Calculated properties

HSE06 on r2SCAN geometries predicts that an O atom (bonded to 1 In and 3 Zn; 3.05 Å from the defect) at interstitial H (charge -1; as H on metal; nearest metals Ga at 1.8 Å, Zn at 1.8 Å, Zn at 2.0 Å, Ga at 2.7 Å and In at 3.5 Å) in a-InGaZnO4 (cooling rate 270 K/ps) (remark: such values missed their lab check; a learned potential made the glass; usually not the lowest form at this charge) has a ¹⁷O quadrupolar coupling constant C_Q of 2.36 MHz.